First-principles data

At the r²SCAN+SOC level, the (100) surface of MoW2Si6 (space group C2/m) (15.6 Å slab) shows a WF of 4.58 eV.
According to DFT (PBEsol), the (100) surface of NbTaAsP (space group Imm2) (5.0 Å slab) has a WF of 4.71 eV.
Experiment gives TiSi2 (Fddd) a work function of 4 eV (approximate mid-value of reported values). According to DFT (PBE), the (001) surface of C54 TiSi2 (space group Fddd) (10.7 Å film) has a WF of 3.71 eV.
At the LAK level, the (100) surface of ZrGeTe (space group P4/nmm) (3.9 Å slab) shows a WF of 4.33 eV.
According to DFT (PBEsol), the (11-20) surface of B2NP (space group R3m) (4.3 Å slab) has a WF of 5.50 eV.
According to DFT (PBEsol), the (110) surface of PdCoFe (space group I4mm) (5.8 Å slab) has a WF of 4.87 eV.
At the r2SCAN meta-GGA level, the (11-20) surface of Si4C (space group R3m) (7.0 Å slab) shows a WF of 5.02 eV.
According to r2SCAN meta-GGA, the (11-20) surface of CoNiGe2Si2 (space group R3m) (7.8 Å film) has a WF of 4.97 eV.